Computed values

r²SCAN gives CsRu2Si2 (space group I4/mmm) a net spin moment of 0.00 μB/atom.

G0W0 with spin-orbit coupling predicts that Cd2HgSSe2 (space group Cmc21) has a calculated E_gap of 1.21 eV.

r²SCAN gives Cr2FeC2 (space group Cmcm) a ρ of 6.78 g/cm³, a decomposition energy ΔEd (compound minus competing phases) of 149 meV/atom, a cohesive energy per atom of 5.23 eV/atom and a D(EF) of 0.58 per eV per atom.

HSE predicts that In4TeSe3 (space group R-3m) has a calculated E_gap of 1.03 eV.

r2SCAN+rVV10 predicts that CdGeK2Se4 (space group I-42m) has a net spin moment of 0.00 μB/atom.

derived from HSE06, and from the study of doping limits (r2SCAN, against HSE06's band edges) predicts that O4PtZn2 (space group Imma) has an energy difference between the n-type and p-type doping limits of 1.27 eV.

r²SCAN predicts that La2SbN (space group P21/m) has a shear modulus of elasticity of 28 GPa and a Young's modulus (Y) of 72 GPa.

r2SCAN+U predicts that Cu16O32TiY7 (space group P1) has a ρ of 6.11 g/cm³ and a decomposition energy ΔEd (compound minus competing phases) of 25 meV/atom.

r²SCAN gives AlBaLa5N2Si (space group P4/mmm) a net spin moment of 0.00 μB/atom.

r2SCAN+rVV10 gives the (110) surface of MgInGaS4 (space group P4122) a γ_surf of 0.65 J/m2.

r²SCAN gives Zn8Be4Sn5Si7N24 (space group P1) a calculated E_gap of 2.62 eV.

r2SCAN+rVV10 gives GeScTe3 (space group P-31m) a net spin moment of 0.00 μB/atom.

r²SCAN gives Ge2Ru2Sm (space group I4/mmm) a shear modulus of elasticity of 69 GPa and a Young's modulus (Y) of 178 GPa.

HSE predicts that AsGa16In8N23 (space group Pm) has a calculated E_gap of 1.71 eV.

r2SCAN+U gives Ba3Fe2O7 (space group Ccce) a net spin moment of 0.67 μB/atom.

r²SCAN predicts that Al3Be2Cu5Y2 (space group P2/m) has a ρ of 5.55 g/cm³, a decomposition energy ΔEd (compound minus competing phases) of 16 meV/atom, a cohesive energy per atom of 4.21 eV/atom and a D(EF) of 0.37 per eV per atom.

r2SCAN+rVV10 predicts that Ga2La2N6SrZr (space group Cc) has a volume of 14.8 Å³/atom.

r2SCAN+U predicts that ordered W0.5Mo0.5O3 (space group P21/m) has a net spin moment of 0.00 μB/atom.

RPBE predicts that Bi2MgNiY (space group R3m) (remark: −0.35 eV on another face) has an Ead of H using RPBE of -0.15 eV.

r2SCAN+rVV10 gives Th5Bi3 (space group P63/mcm) a volume of 31.8 Å³/atom.

r2SCAN+rVV10 predicts that Hf6RbS32Sc13 (space group P2/m) has a volume of 23.2 Å³/atom.

HSE predicts that Ge3SiO8 (space group Cmmm) has a calculated E_gap of 4.44 eV.

r2SCAN+rVV10 gives MoO2 (space group R3m) a formation energy per atom of -2.09 eV/atom. As measured, MoO2 (P21/c) has a formation enthalpy of -588.9 kJ/mol (298 K).

r²SCAN predicts that HfO6Ti2V (space group R3) has a formation energy per atom of -3.12 eV/atom.

HSE predicts that MoNaO6Ta (space group C2/c) has a formation energy per atom of -2.38 eV/atom.

the study of a defect (r2SCAN+rVV10, against HSE06's band edges, with one trapped carrier's self-interaction removed) predicts that Ge replacing Sb (Ge_Sb) in FO2Sb (space group P21/c) has an E_f(defect) at EF = (EV + EC)/2 for the most favorable chemical potentials of 2.34 eV.

r2SCAN+U predicts that Mg3Mn3O16V4 (space group R32) has a net spin moment of 0.00 μB/atom.

G0W0@r2SCAN (with r2SCAN's spin-orbit coupling added) gives Al6As4Se4Zn (space group Pm) a calculated G0W0+SOC direct band gap of 2.90 eV and a smallest vertical gap minus band gap by single-shot GW including spin-orbit effects of 0.00 eV.

HSE06, as a correction to r2SCAN gives the (110) surface of CaO5Zr2 (space group Cmcm) (against: GaAs) an ionization energy (HSE06) of 6.95 eV and an electron affinity (EA) from the HSE06 hybrid functional of 0.97 eV.

r²SCAN predicts that a neutral vacant N site (Va_N) in Hf2N3Na (space group P-3m1) has a ΔM_tot per vacancy of 0.00 μB.

r²SCAN gives the (101) surface of AlNi5P (space group P4/mmm) (no spin) a WF of 4.35 eV.

RPBE gives the (001) surface of Ag7Ga6Te13 (space group C2) (slab: large) a COOH adsorption energy (RPBE) of -0.42 eV, a HCOO adsorption energy (RPBE) of -0.36 eV and a RPBE adsorption energy difference (COOH minus HCOO) of -0.06 eV.